Simulation summary

Task: estimate the a learned potential, on a structure that the potential relaxed and DFT didn't result for F8Ge2Ti (space group C2).
Answer: MLIP-relaxed volume (no DFT relaxation) 14.45 Å³/atom, formation energy from a machine-learning potential on its own relaxed structure without DFT relaxation -2.755 eV atom⁻¹ and MLIP energy above competing phases (MLIP-relaxed structure, no DFT relaxation) 38 meV atom⁻¹

Task: estimate the a learned potential, on a structure that the potential relaxed and DFT didn't result for LiMoGa2 intermetallic (space group I4/mmm).
Answer: MLIP-relaxed volume (no DFT relaxation) 14.28 Å³/atom, formation energy from a machine-learning potential on its own relaxed structure without DFT relaxation -0.066 eV atom⁻¹ and MLIP energy above competing phases (MLIP-relaxed structure, no DFT relaxation) 204 meV atom⁻¹